DFT results

Zr2TiAl in Fm-3m, (110) surface, 4.8 Å film / PBEsol / work function 3.76 eV
cubic BaNbO₃ / r2SCAN (remark: doubtful: the k-mesh, or the interpolation on it, may be too coarse) / density of electronic states g(E) within roughly 0.4 eV on either side of the Fermi level 0.291 states/eV per atom
Cr2 Si3 Ti3 in P6₃/mcm, vanadium on the titanium site, 1-in-12 replacement / r2SCAN / density of electronic states g(E) within roughly 0.4 eV on either side of the Fermi level 0.746 states/eV per atom
Co3 Cu1 Pd2 Se8 in R3m, Pt_Pd (4-fold site), 1-in-4 replacement / PBEsol / ΔE_sub 0.30 eV
C5 Ta2 Zr4(010) in C2/m, d_slab = 9.7 Å / LDA / work function 3.06 eV
Ba1 S4 Ti1 in C2/c, Nb_Ti, 1-in-8 replacement / optPBE-vdW (remark: doubtful: it includes the strain energy of another functional's geometry) / ΔE_sub 1.43 eV
Ba2LaNbO6 in C2/m, Ag substituting for Nb, 1 in 4 / r2SCAN / a-axis lattice constant 10.51 Å / unit-cell parameter b 6.078 Å / c 6.154 Å / average distance from the impurity site to the 6 nearest atoms 2.018 Å / volumetric strain based on volume per atom -0.690 %
Ir1 P1 Te1(010) in Pmn2₁, d_slab = 9.8 Å / sX-LDA (remark: doubtful) / work function 5.09 eV
H4NI in P4/nmm / r2SCAN+D3(BJ) / calculated largest spacing between adjacent energy levels near the Fermi level 4.247 eV / calculated E_gap (HOMO-LUMO) 4.247 eV
Cu1 Hf1 Rh1 Zn1 in F4̄3m / r2SCAN+SOC / calculated band gap 0.00 eV
Cr1 N1 Nb1 in P4/nmm, Ta_Nb, 1-in-8 replacement / PET-OMat-S (machine-learned potential) / ΔE_sub -0.29 eV
Cr1 Ir4 Zn4 in Cm / MGGAC / calculated band gap 0.00 eV
As2 S2 Se1 in P2₁/c / HSE06+D3 / calculated direct gap Eg,dir 2.047 eV
InAl2Sb3 in Pm / evGW0@r2SCAN / calculated largest spacing between adjacent energy levels near the Fermi level 1.460 eV / calculated E_gap (HOMO-LUMO) 1.460 eV
Co1 V1(101̄0) in P6₃/mmc, d_slab = 4.1 Å / PBEsol+DMFT / largest paramagnetic-state d-shell local moment at long times 0.530 Bohr magnetons / largest instantaneous d-shell magnetic moment 1.996 Bohr magnetons / quasiparticle mass enhancement 1.537
Hf3Ti2In3 in P63/mcm, (11-20) surface, 8.2 Å film / r2SCAN+SOC / density of electronic states g(E) within roughly 0.2 eV on either side of the Fermi level 1.372 states/eV per atom
SrAuO2 in C2/m, N substituting for O (4-fold site), 1 in 12 / r2SCAN / net spin magnetization integrated over the cell 1 Bohr magnetons / highest spin moment of any atom 0.602 Bohr magnetons
Ga1 In5 Se6 in P3m1, neutral Ga_In (site 4 of 5), 36-atom cell, μi = μi(pure element) / rVV10 / defect formation energy -0.09 eV
Au2 Sn1 Y2 in P4₂/mnm / HSE06 / density of electronic states g(E) within roughly 0.4 eV on either side of the Fermi level 0.356 states/eV per atom
Ga2 In3 P2 Sb3(112̄0) in R3m, d_slab = 4.3 Å / HSE06 / calculated direct gap Eg,dir 2.110 eV
Ga1 Ge20 Si12 Sn15 in P1 / PBEsol / density of electronic states g(E) within roughly 0.4 eV on either side of the Fermi level 0.117 states/eV per atom
Al6 Cu3 Mn1(112̄0) in P3m1, d_slab = 8.2 Å / PBEsol / net magnetic moment μ 0.24 μ_B/atom
B2 Fe3 in Immm / MS0 / density of electronic states g(E) within roughly 0.4 eV on either side of the Fermi level 0.491 states/eV per atom / spin polarisation of the electronic states near the Fermi level -40.49 % / highest spin moment of any atom 2.108 Bohr magnetons
Ag2AlAsS4 in P1, Sn substituting for As, 1 in 4 / PBEsol+D3(BJ) (remark: doubtful: the moment doesn't fit the electron count, so bands are partly filled on this k-mesh) / net spin magnetization integrated over the cell 0.809 Bohr magnetons / highest spin moment of any atom 0.168 Bohr magnetons